C22H18O2 in P-1 (pressure: 0.5 GPa) was studied in non-SCC DFTB+LJ (tight binding), where its calculated band gap equals 3.2 eV. Within r2SCAN meta-GGA, Mn5B2Ga in I4/mcm (in the Mn5B2Si lattice) is found to have a calculated band gap of 0.0 eV.